Crystal	Space group	System	Method	Remark	Result	observed
gas-phase reaction In(tfac)3 → In(tfac)2 + tfac	-	tfac: trifluoroacetylacetonato	ωB97M-V//PBE0-D3(BJ)	not checked against measurements	DH_298 (bond dissociation enthalpy) 378.9 kJ/mol; reaction Gibbs energy, Δ$_{r}$G, at T = 298 K and p = 1 bar 314 kJ/mol; reaction Gibbs energy, Δ$_{r}$G, at T = 500 K and p = 1 bar 267 kJ/mol; reaction Gibbs energy, Δ$_{r}$G, at T = 700 K and p = 1 bar 221 kJ/mol	-
underdense amorphous InGaZnO$_{4}$ of density 5.53 g/cm³	-	O atom (bonded to 2 In and 1 Ga; 2.56 Å from the defect) at interstitial H (charge +1; as a hydroxyl; nearest metals Zn at 2.3 Å, Zn at 2.4 Å, In at 2.5 Å, Ga at 2.7 Å and Ga at 3.4 Å)	HSE06 on r2SCAN geometries	such values missed their lab check; a learned potential made the glass	¹⁷O quadrupolar coupling constant C_Q 4.60 MHz	-
aqueous cleavage of the Si-Si bond of Si(OSiH3)(SiH3)(OH)-SiH3 (a cluster model of silicon with oxygen) by OH⁻	-	3 additional explicit water molecules, 1 M etchant, associative mechanism	r2SCAN-D4/SMD//B3LYP-D4	this method missed its lab check	effective activation Gibbs energy at 25 °C (maximum rise above the lowest preceding minimum, reactants included) 46.1 kJ/mol; log10(k$_{Eyring}$/s⁻¹) per bond at 25 °C with 1 mol/L etchant 4.7	-
slab model of the monoclinic HfO$_{2}$ (010) surface (P21/c, free-standing, 7 cation layers)	-	pristine surface	HSE06 on r2SCAN+rVV10 geometries	not checked against measurements	specific surface energy (mean of both faces) 1.47 J/m2; energy with respect to the bulk monoclinic (P21/c) phase 344.2 meV per cation; size of the vacuum-level shift from one face to the other 0.00 eV	-
amorphous gallium zinc oxide with an atomic Ga:Zn ratio of 5:1	-	O atom (bonded to 3 Ga; 3.02 Å from the defect) at an O vacancy (charge 0; the missing O was bonded to 2 Ga and 2 Zn; nearest metals Zn at 1.6 Å, Ga at 1.6 Å, Zn at 2.2 Å, Ga at 2.3 Å and Ga at 3.2 Å)	LAK on r2SCAN geometries	such values missed their lab check; a learned potential made the glass	¹⁷O quadrupolar coupling constant C_Q 5.57 MHz	-
orthorhombic Hf$_{0.5}$Zr$_{0.5}$O$_{2}$ MIM capacitor with (111)-oriented TiN electrodes, 5.6 added O atoms per nm² and one Zr replaced by Al	-	in orthorhombic Hf$_{0.5}$Zr$_{0.5}$O$_{2}$, 5.4 Å from the outermost electrode plane at interface 1, site coordinated by 7 O, areal density 6.3×10¹³ cm⁻²	hybrid DFT (HSE06)	one site in one model; run without spin	charge state adopted at the electrode's Fermi energy -1 e; Bader electrons gained by the electrode from the defect -0.42; nearest-neighbour distance of the Al atom (Al–O) 1.84 Å; Bader charge on Al 2.58 e	-
vanadium disilicide(20$\bar{2}$1) surface	P6$_{2}$22, No. 180	outer planes as cut: VSi2/V/Si2/Si at depths of 0.0/0.6/0.7/1.2 Å	RPBE//rev-vdW-DF2	not checked against measurements	workfunction 4.33 eV	VSi2 (P6222): work function 3.2 eV (298 K)
gaseous ZrBr(NMe2)3	-	-	PBE0-D3(BJ)	-	molecular dipole 3.58 D; E(HOMO) -6.46 eV; computed E$_{LUMO}$ − E$_{HOMO}$ 6.06 eV; ZPVE 643.2 kJ/mol; standard entropy S° at 298 K 564 J/(mol K); harmonic frequency of the strongest IR band 2977 cm-1	-
aluminium	-	V$_{\mathrm{Al}}$-mediated W$_{\mathrm{Al}}$ diffusion, path: the lowest for long-range travel	DFT (r2SCAN)	-	diffusion barrier 2.75 eV	-
gaseous Rh(allyl)(CO)	-	name: (allyl)(carbonyl)rhodium	PBE0-D3(BJ)//ωB97X-D3(BJ)	not checked against measurements	ionisation energy (vertical) 7.55 eV; adiabatic ionisation energy 7.38 eV; EA_v 0.65 eV; electron affinity (adiabatic) 0.89 eV; vertical electron detachment energy of the anion 1.10 eV	-
ferroelectric HfO$_{2}$ (space group Pca2_1) doped with yttrium at 12.5% of the cation sites in clusters of neighboring atoms and compensated by vacancies at 3.12% of the oxygen sites	-	stress-free Hf$_{28}$Y$_{4}$O$_{62}$ cell, monodomain, 1 = long axis, 3 = polarization direction with fluorite as the nonpolar reference	hybrid DFT (HSE06)	not checked against measurements; functionals disagree widely	piezoelectric strain coefficient d$_{33}$ 2.0 pm/V; thin-film piezoelectric coefficient d33,f along c, substrate-clamped 1.14 pm/V	-
W(100) without adsorbates	-	one impact of a neutral 8 eV He atom, normal impact, aim point at in-plane distances of 1.81 and 1.89 Å from two outermost-layer W atoms, sample at 0 K, depths referenced to the topmost host atom, negative outward	r2SCAN molecular dynamics	one trajectory, not a mean	E$_{kin}$ of the slab at 111.9 fs 0.62 eV	-
Mo(110) with a terrace I density of 0.9 per nm²	-	etch step *MoI2 + *I → MoI3(g) (the Mo is an adatom, and takes I from the terrace), 1.12 nm² supercell	transition-state theory on rev-vdW-DF2//r2SCAN+rVV10	not checked against measurements; the products lie above the transition state	log10 of the rate constant for crossing the barrier (in s⁻¹) at 25 °C 6.9; log10 of the rate constant for crossing the barrier (in s⁻¹) at 250 °C 9.3; log10 of the rate constant for crossing the barrier (in s⁻¹) at 600 °C 10.5	-
free-standing ZrO$_{2}$ slab (parent phase: tetragonal P42/nmc, orientation: (101), cation layers: 5)	-	indexed with a = 3.6 Å, b = 3.6 Å, c = 5.2 Å, coverage of 6 H$_{2}$O per 45 Å² on each surface	r2SCAN+rVV10	not checked against measurements; some molecules are loosely bound and turn easily; sensitive to the arrangement of H; the k-mesh can miss a band edge	electron affinity E$_{vac}$ − E$_{C}$ (bulk E$_{C}$, avg. of both faces) 1.21 eV	-
near-interface N dangling bond with two N-Si back bonds in a nitrided-SiO$_{2}$/Si(001) stack	-	1.9 Å into the amorphous SiO2 from interface 2, total charge 0, reaction: N-H → bare N + H in a nearby bond	r2SCAN + harmonic transition-state theory	one path at one site in one model; only H's modes are counted; no tunnelling; not checked against measurements	forward H/D kinetic isotope effect at 125 °C 5.4; forward H/D kinetic isotope effect at 400 °C 2.8; reverse H/D kinetic isotope effect at 125 °C 2.5; reverse H/D kinetic isotope effect at 400 °C 1.8	-
amorphous TiO$_{2}$ film surface with an areal OH density of 4.1/nm²	-	H2O adsorbed on a full inhibitor layer of ethanol (bound by EtOH + OH* → C2H5O* + H2O; 4.1 per nm²), 1.46 nm² periodic slab, gas held at 10 Pa	transition-state theory on HSE06-D3(BJ)//r2SCAN+rVV10	r2SCAN+rVV10 missed its lab check on layers' densities and losses; one patch of a glass that a learned potential made	log₁₀ of the equilibrium fractional surface coverage of the undissociated molecule at 250 °C, reactions excluded -5.5	-